Computed values

Formula, Symmetry, System, Theory, Remark, Result
α-cristobalite SiO2(101) with a single-silanol density of 4.9 nm⁻², -, "reaction Zn-O-H* + InMe3 → Zn-O-InMe2* + CH4 (next cycle's ligand exchange; following O-H* + ZnMe2 → O-ZnMe* + CH4 and then O-ZnMe* + H2O → O-Zn(OH)* + CH4; the grafted Zn is bonded to one O and one OH of the surface), periodic cell with a 1.63 nm² cross section", RPBE//r2SCAN+rVV10, r2SCAN+rVV10 missed its lab check on barriers; a lower path may exist, E(TS) − E(adsorbed reactants) 1.05 eV; ΔE‡ relative to separated reactants 0.88 eV
substitutional Nb at a site 2.3 Å below the Pt(111) surface, -, -, rev-vdW-DF2, this method missed its lab check on pure metals, reaction energy ΔE for host + Nb(s) → Nb-substituted host + Pt(s) -3.70 eV; E_segr from a like site at 4.6 Å depth to this site (negative if exothermic) -0.30 eV
amorphous In-Ga oxide (In:Ga = 1:1), -, "Ga atom (bonded to 5 O; 3.82 Å from the defect) at an O vacancy holding one H (charge -1; as H on metal; the missing O was bonded to 1 In and 2 Ga; nearest metals Ga at 1.6 Å, Ga at 1.6 Å, In at 2.3 Å, In at 3.4 Å and Ga at 3.6 Å)", HSE06 on r2SCAN geometries, "such values missed their lab check; a learned potential made the glass; metals trap two of the electrons, and in HSE06 such forms are almost never as stable as charge +1", gallium-71 quadrupolar coupling C_Q 14.4 MHz
a-In–Ga–Zn–O with cation ratio In:Ga:Zn = 10:1:1, -, "O atom (bonded to 2 In and 1 Ga; 3.73 Å from the defect) at interstitial H (charge +1; as a hydroxyl; nearest metals In at 2.6 Å, In at 2.6 Å, Zn at 2.7 Å, In at 2.8 Å and In at 3.3 Å)", r2SCAN, "not checked against measurements; a learned potential made the glass; without the cell's charged background, about 0.2 eV higher per unit of positive charge; with the core hole its sign may differ", "O 1s binding energy shift in the initial-state approximation, relative to the O mean in the pristine film -0.24 eV; initial-state O 1s core-level binding energy shift relative to the same atom in the defect-free structure 0.12 eV"
amorphous form of GaF3, -, "ligand transfer F* + TiCl4 → Cl* + TiFCl3, which hands Cl to a top Ga atom (originally bonded to 5 F), lateral cell area of 1.39 nm²", HSE06-D3(BJ)//r2SCAN+rVV10, r2SCAN+rVV10 missed its lab check on barriers; a higher saddle may lie on the way; a lower path may exist; one site of one small amorphous model; the barrier may be largely the molecule's release from another site; the saddle may be that of another motion, energy of the transition state relative to the isolated reactants -1.11 eV; reverse reaction barrier with the products still adsorbed 0.10 eV
"H/InN(0001), with the reaction site excluded from the H coverage", -, "reaction H2O(g) + Cl* → OH* + HCl(g) (exchange with a surface group; the molecule's H atom bonds to the surface group's Cl atom, and the rest of the molecule stays on the surface) at a surface In atom, three-quarters of the surface atoms H-terminated, an adjacent In among them, A = 1.30 nm² per cell", RPBE//r2SCAN+rVV10, not checked against measurements; no saddle was found, "surface reaction barrier from the adsorbed reactant, E_act 1.50 eV"
O-site F dopant in amorphous InGaZnO (In/Ga/Zn = 5/1/6), -, average over sites, r2SCAN, a learned potential made the glass; not checked against measurements; a lower hop is often missed; one hop doesn't show how mobile it is, "minimum single-hop activation energy for F migration, q = +1 1.68 eV"
MgO, Fm-3m, "Cr on Mg's site, neutral, 4 unpaired electrons, 1e20 defects/cm³", r2SCAN + T-matrix and Boltzmann transport, this method missed its lab check; leaves out scattering by the defect's spin or reorientation; may not be converged in the phonon mesh, "lattice thermal conductivity suppression (1 − κ_L/κ_L,0) at 300 K 24 %; 300 K thermal resistivity rise due to defects 5.8 m K/kW"
β-phase Si3N4(0001) with F and NH densities of 6.0 and 6.0 per nm², -, "surface F atom (bonded to Si, and to Hf of the adsorbate; level with the adsorbate-free surface's top heavy atom) beside intact adsorbed HfCl4, surface coverage 0.67 nm⁻²", r2SCAN+rVV10, -, F-Si bond distance 1.63 Å; fluorine–hafnium bond distance to the adsorbate 2.39 Å
gaseous NBr2, -, name: nitrogen dibromide, G0W0@ωB97X-D3(BJ)//ωB97X-D3(BJ), not checked against measurements, "IE of occupied level 13, numbered from the top with degenerate levels merged 21.9 eV; IE of occupied level 14, numbered from the top with degenerate levels merged 25.3 eV; IE of occupied level 15, numbered from the top with degenerate levels merged 28.2 eV; IE of occupied level 16, numbered from the top with degenerate levels merged 29.1 eV"
the reaction SiHCl2* → SiHCl* + Cl* on Si-terminated tetragonal MoSi2(112), -, -, harmonic transition-state theory on rev-vdW-DF2, "this method missed its lab check on barriers; no saddle, as the path falls straight to the products", "log10(k_f/s⁻¹) at 200 °C 9.7; log10(k_f/s⁻¹) at 300 °C 10.1; log10(k_f/s⁻¹) at 400 °C 10.4; log10 of the site-normalized backward rate constant in s⁻¹ at unit coverages, 300 °C 6.9"
ligand-exchange reaction CpNi(allyl) + SiH(CH3)3 → CpNiH + Si(CH2CHCH2)(CH3)3 in the gas phase, -, -, ωB97M-V//ωB97X-D3(BJ), not checked against measurements, H(TS) − H(separated reactants) at 298 K on the triplet (S = 1) surface 114.8 kJ mol⁻¹
titanium(III) nitride, Fm-3m, "ordered alloy with Ta substituting for 1 of 8 Ti atoms, neutral Ti7TaN8 cell of symmetry Fm-3m, in tension along [100], other stresses relaxed", RPBE, not checked against measurements; earlier instabilities weren't tested; the pure host has one before its peak; too small to tell from the k-mesh's error, ideal tensile strength change (σ_alloy − σ_host)/σ_host -0.6 %
"transfer of an H atom from adsorbed Mo((CH3)3CN)2(N(CH3)2)2 to the Mo(110) surface, giving Mo((CH3)3CN)2(CH3NCH2)(N(CH3)2)* + H*, with 14.3 Si atoms per nm² already adsorbed", -, simulation cell of 1.75 nm² in the surface plane, rev-vdW-DF2, this method missed its lab check on clean surfaces' barriers; an adsorbed state may be short-lived, activation energy (E_a) relative to the adsorbed reactant state 1.70 eV
SiH3CH3* ⟶ CH3* + SiH3* on Co/Si-terminated CoSi(100) with a Cp areal density of 1.9 per nm², -, simulation cell of 1.56 nm² in the surface plane, optB88-vdW//rev-vdW-DF2, the same calculation in rev-vdW-DF2 missed its lab check on clean surfaces' barriers; the clean surface was searched harder than the layer; the clean surface's cell may differ in width; the clean surface's value is doubtful, "TS energy shift, covered minus clean surface, gas-referenced 0.19 eV"
isolated Pb adatom on the bare AlN(10-10) surface, -, -, r2SCAN+rVV10, -, "d_min(adatom–N) at the lowest-energy adsorption site 2.49 Å; adatom height at the lowest-energy site, relative to the outermost atom of the clean surface 1.97 Å; Bader charge in the ground-state adsorption site 0.21 e; abs(m_s) of the adatom from Hirshfeld partitioning, lowest-energy adsorption site 0.00 Bohr magnetons"